| Crystal | Space group | System | Method | Remark | Result |
|---|---|---|---|---|---|
| breaking of the germanium–silicon bond of GeH(SiH3)2-SiH3, a cluster mimicking SiGe, by the F⁻ anion with the NH4⁺ cation in water | - | 3 further explicit waters, etchant at 1 mol/L, its parts already together, direct path with no adduct | PBE0-D3(BJ)/SMD//B3LYP-D4 | this method missed its lab check; ωB97M-V's barriers for Ge and SiGe are far above those from measured etch rates | free energy of activation ΔG_act (25 °C, max. rise from reactants or any prior minimum) 182.7 kJ mol⁻¹; common logarithm of the transition-state theory (TST) rate per bond per second with 1 molar pre-associated etchant at 25 °C -19.2 |
| clean Ir(111) surface | - | band of the antisymmetric C-H stretch of CH3 bonded to N (the highest in wavenumber of 3 such; one mode per cell) at the reacting site after the step Hf(NMe2)4 → Hf(NMe2)3* + NMe2*, 1.0 nm² cell | rev-vdW-DF2 | not checked against measurements; the product may have lower forms | absolute IR intensity A per cell (E-field perpendicular to the surface) 0.3 km/mol |
| Cu adatom at a close-packed step on Cu(100) with Co at alternate step-edge sites | - | - | transition-state theory on r²SCAN+rVV10 with PBEsol's prefactor | this method missed its lab check on barriers; the added element's arrangement is assumed | adatom jump rate per path on the terrace at 25 °C 100 s⁻¹; adatom jump rate per path on the terrace at 100 °C 13000 s⁻¹; adatom jump rate per path on the terrace at 250 °C 3.5e+06 s⁻¹; adatom jump rate per path on the terrace at 400 °C 7.8e+07 s⁻¹ |
| amorphous-phase GeS2 | - | reaction S-S + H2O → S-OH + H-S of one molecule with one S-S bond, mean over 3 typical bonds | r²SCAN on r²SCAN+rVV10 geometries | the same calculation in r2SCAN+rVV10 missed its lab check on reaction energies; a learned potential made the glass; many such bonds gave no path | overall reaction energy from the free gas molecule and guest-free glass to the product (negative if downhill) 0.85 eV |
| Si0.5Ge0.5(100):OH,H with OH bonded to each dimer Si and H to each dimer Ge, on alternate sides of the row | - | reaction O-H* + SiH3(NiPr2) → O-SiH3* + HNiPr2 (first ligand exchange), 1.22 nm² cell | RPBE//r²SCAN+rVV10 | r2SCAN+rVV10 missed its lab check on barriers; one random arrangement of the alloy | Ea (relative to the adsorbed state) 0.30 eV; transition-state energy relative to the separated reactants 0.68 eV; Eb,rev referenced to the adsorbed products 1.00 eV; overall barrier height, largest energy difference between any state and a later, higher one, counting desorption 0.68 eV |
| BAs | No. 216 | under a constant hydrostatic pressure of 4 GPa, in tension along [100], other stresses relaxed, stress and strain counted from the hydrostatic state | PBEsol | - | true stress at 30% elongation 55.6 GPa; true stress at 32.5% elongation 55.5 GPa; true stress at 35% elongation 53.9 GPa |
| amorphous Ga-Zn-O with Ga:Zn = 1:1 | - | Zn atom (bonded to 5 O at 1.92 to 2.32 Å), defect-free, quenched sample 4 | LAK on r²SCAN geometries | such values missed their lab check; a learned potential made the glass; the sign means little, as η is near 1 | ⁶⁷Zn quadrupole coupling C_Q (eQV_zz/h) 19.3 MHz |
| W(NtBu)2(NMe2)2 adsorbed on Si(111), with one Cl on each top Si atom | - | coverage 0.65 per nm², intact | rev-vdW-DF2//r²SCAN+rVV10 | not checked against measurements; the gap nearly closes, so it's sensitive to the cell and method | energy of adsorption, negative when adsorption is favorable -0.59 eV |
| sinoite (Si2N2O) | - | substitutional P on the Si site paired with substitutional C on the N site, charge +1, spin 1/2, about C1 symmetry, nucleus: C with 1 P at 1.73 Å and 2 Si at 1.83 to 1.84 Å, part of the defect and with the most spin | DD-PBE0 on HSE06 geometries | - | carbon-13 contact hyperfine coupling 70.5 MHz; dipolar part of the ¹³C hyperfine interaction, (A∥ − A_iso)/2 68.9 MHz; ∫(ρ↑ − ρ↓) dV over the atom's Voronoi cell 0.796 electrons |
| Bi_6 on clean Ge(100)-p(2×2) with buckled dimers | - | unreacted with the surface | r²SCAN+rVV10 | this method missed its lab check; may include a change of the surface itself | E_upright/heaped − E_flat 0.44 eV |
| amorphous In-Ga-O with In:Ga = 2:1 | - | In atom (bonded to 6 O at 2.06 to 2.64 Å), defect-free, quenched sample 7 | r²SCAN with semicore states | such values missed their lab check, which had only other elements; a learned potential made the glass | ¹¹⁵In nuclear quadrupole coupling constant (C_Q) 257 MHz |
| monoclinic ZrO2 | P21/c | As on O's site, on the O site with 3 Zr neighbours at a mean 2.09 Å, net spin 1 μB at charge +6 and 0 μB at charge +5, in a metastable form at charge +6 | HSE06 | it has rearranged away from the named sites; one charge is never the lowest (negative U); an unsure charge correction; the host also self-traps holes; such barriers missed their lab check, and real ones can be far lower | ΔEb for hole capture, q = +5 (classical, from potential energy curves along the configuration coordinate) 0.29 eV |
| C | Fd-3m | Be on C's site next to interstitial H, charge 0, Cs symmetry, atom: the defect's H, with 1 C and 1 Be as neighbours | r2SCAN | may depend on the cell's size and k-points | C–H–Be bond angle 107 ° |
| MoC | No. 187 | Na dissolved, rich limits set by the pure elements or spontaneous vacancies, ignoring other compounds | optB86b-vdW on r²SCAN geometries | the same calculation in r2SCAN missed its lab check; this route is in doubt | activation energy for Mo-vacancy-mediated diffusion at equilibrium under Mo-rich conditions, referenced to the most stable site 8.41 eV; Q (V_Mo mechanism, equilibrium, C-rich, from the most stable site) 7.96 eV |
| the reaction Ru(cyclo[CCHCHCHCHCH])(tmm)* → Ru(tmm)* + cyclo[CCHCHCHCHCH]* on Ru(0001) | - | tmm: trimethylenemethane | harmonic transition-state theory on RPBE//rev-vdW-DF2 | an adsorbate's ring lies on the surface, and has nearly left its metal | log10 k_fwd (s⁻¹) at 200 °C 4.4; log10 k_fwd (s⁻¹) at 300 °C 5.9; log10 k_fwd (s⁻¹) at 400 °C 6.9 |
| Cs/h-BN free-standing monolayer with a pentagon-heptagon grain boundary, tilt angle 21.8°, homoelemental N-N bonds (one Cs atom) | - | - | rev-vdW-DF2 on r²SCAN+rVV10 geometries | the same calculation in r2SCAN+rVV10 missed its lab check | Eb at the lowest-energy site, relative to the free atom (positive = bound) 0.36 eV; ETS − E_free atom for penetration through the sheet 8.88 eV; energy at the most stable site relative to an adatom on the pristine sheet -0.06 eV; energy of the penetration transition state referenced to the adatom on the pristine sheet 9.18 eV |
| hexagonal La2O3(0001) hydroxylated to 10.0 OH/nm² | - | reaction OH* + NH3 → NH2* + H2O (surface group's replacement), 1.20 nm² cell | ωB97M-V//r²SCAN+rVV10 | not checked against measurements; a higher saddle may lie on the way; a lower path may exist; the path ends above the lowest product, and the step's own rise may be far lower; the product isn't quite the equation's; the saddle covers only a later part of the step | overall barrier height, largest energy difference between any state and a later, higher one, counting desorption 2.29 eV |
| oxygen vacancy close to the interface between amorphous Al2O3 and (-201) β-Ga2O3 | - | 3.3 Å into the β-Ga2O3 from interface 1, at a site bonded to 3 Ga | HSE06 | one site in one model | net spin magnetic moment in charge state +1 1 Bohr magnetons; shortest Ga···Ga separation across the vacancy, charge state +1 3.37 Å; peak single-atom spin from Hirshfeld population analysis, on Ga, in the +1 charge state 0.43 Bohr magnetons |
| gaseous Ga(NCO) | - | name: (isocyanato)gallium | binary-encounter-Bethe (BEB) theory on Hartree-Fock orbitals with an ωB97M-V threshold | this method missed its lab check | maximum total EI cross section 7.07 Å² |
| amorphous In-Ga-O with In:Ga = 1:2 | - | O atom (bonded to 1 In and 2 Ga; 2.63 Å from the defect) at an O vacancy holding one H (charge +1; as H on metal; the missing O was bonded to 3 Ga; nearest metals Ga at 1.7 Å, Ga at 1.9 Å, Ga at 2.2 Å, In at 3.2 Å and Ga at 3.7 Å) | r2SCAN | not checked against measurements; a learned potential made the glass; includes a lasting rearrangement of the glass; without the cell's charged background, about 0.2 eV higher per unit of positive charge; with the core hole its sign may differ | ΔEB(O 1s, initial state) with respect to the pristine-film O average 0.17 eV; initial-state O 1s core-level binding energy shift relative to the same atom in the defect-free structure 0.14 eV |
| surface reaction CH3CH(CH3)OH_ads → CH3C(CH3)OH_ads + H_ads on Mo(110) with 1.8 × 10¹⁴ cm⁻² of preadsorbed CH2CHCHCH2 | - | 1.12 nm² cell | harmonic transition-state theory on optB88-vdW//rev-vdW-DF2 | the same calculation in rev-vdW-DF2 missed its lab check on clean surfaces' barriers; the layer has a lower arrangement that the search missed; may be too fast, as any rise to the separated fragments isn't counted | log10 k_fwd (s⁻¹) at 200 °C 3.9; log10 k_fwd (s⁻¹) at 300 °C 5.4; log10 k_fwd (s⁻¹) at 400 °C 6.5 |
| TiSi | Pnma | Mo migration by the vacancy mechanism, on Ti's site, paired with a vacancy of Ti, axes b < c < a | PBEsol on r²SCAN geometries | not checked against measurements | impurity–vacancy binding energy (positive if attractive) 0.26 eV |
| interstitially incorporated Mg in amorphous Ga2O3 | - | charge +2, Fermi level at mid-gap, mean over cells' lowest sites | HSE06 on r²SCAN geometries | not checked against measurements; a learned potential made the glass | insertion energy relative to an isolated Mg atom -6.78 eV |
| elementary step NiCl2(ads) + H(ads) → NiCl(ads) + HCl(ads) on NiSi(010) (Ni/Si termination, axes b < a < c) | - | - | rev-vdW-DF2 | this method puts whole depositions too far uphill | reaction energy E_rxn, non-interacting separate adsorbates 1.03 eV |
| Al(C2H5)F* on Al-terminated D0₂₃ (tI16) ZrAl3(110) | - | - | rev-vdW-DF2 | - | closest Al(ads)–Zr(surf) contact 2.80 Å; nearest-neighbor distance from adsorbate Al to surface Al 2.84 Å; closest F(ads)–Al(surf) contact 1.88 Å; Al–C bond distance in the adsorbate 1.98 Å; C–H bond distance in the adsorbate 1.10 Å; intra-adsorbate C–C bond length 1.54 Å |
| reaction of HF with Ge(OH)3–OSiH3 (model compound for oxidized SiGe) that cleaves the Ge–O linkage in aqueous solution | - | 4 further explicit waters, etchant at 1 mol/L, an alternative to the lowest path found, associative path | ωB97M-V/C-PCM//B3LYP-D4 | this method missed its lab check | free energy of activation ΔG_act (25 °C, max. rise from reactants or any prior minimum) 51.0 kJ mol⁻¹ |
| TiTaN2 | No. 141 | substitutional Rh on the Ti site, an ordered alloy | r2SCAN | - | partial charge on rhodium from Bader analysis 0.03 e; Rh magnetic moment 0 Bohr magnetons; Ω_rel 6.1 Å³; minimum Rh-N distance 1.93 Å |
| subsurface interstitial N under the Sc-terminated ScSi(010) surface | - | axes c < a < b, the most weakly bound atom of an adsorbed layer of 10.3 N atoms/nm² (6 per cell), with the others left on the surface, most stable site 2.15 to 4.3 Å deep | r²SCAN+rVV10 on rescaled rev-vdW-DF2 geometries | the same calculation in rev-vdW-DF2 missed its lab check on pure metals; a host atom moved far off its site | energy referenced to nitrogen adsorbed on the surface 0.46 eV |
| RhF3 adsorbed on Al/Rh-terminated RhAl(110) precovered with 3.0 Cl per nm² | - | 1.01 nm² cell | r²SCAN+rVV10//rev-vdW-DF2 | the same calculation in rev-vdW-DF2 missed its lab check on clean surfaces | Ead (negative = bound) -5.95 eV |
| amorphous SiO2 with 1.4 free OH per nm² | - | etch step (*O)3Si(OH) + HF(g) → (*O)2SiF(OH) + *OH (HF breaking the Si-O back bond, with a neighbouring group of the surface as the proton's relay), at the Si that starts bonded to O at 1.62, O at 1.64, O at 1.64 and O at 1.66 Å, whose 1.64 Å bond breaks, 1.45 nm² cell | RPBE//r²SCAN+rVV10 | not checked against measurements; one patch of a glass that a learned potential made; one site of one small amorphous model; the surface is metastable, as it has a lower form | reactant adsorption energy (negative if bound) -0.18 eV; relative energy of the product at the best site found (separated reactants as zero) -1.68 eV |
| solid Y(thd)3(bipy) | - | molecular crystal, space group P-1, 2 formula units per primitive cell, hypothetical packing copied from the Dy analogue | rev-vdW-DF2 | - | mean distance between bonded yttrium and oxygen atoms 2.316 Å; mean distance between bonded yttrium and nitrogen atoms 2.578 Å; minimum intermolecular H–H distance 2.03 Å; shortest intermolecular d(C···H) 2.69 Å; minimum intermolecular C–C distance 3.38 Å |
| reaction H2O2* → 2 OH* on Rh(111) precovered with 1.9 (MeCp) per nm² | - | 1.57 nm² cell | harmonic transition-state theory on rev-vdW-DF2 | this method missed its lab check on clean surfaces' barriers; any barrier to entering the layer is left out | log10 of the reactive uptake coefficient at 300 °C, excluding site blocking by the layer 0.0 |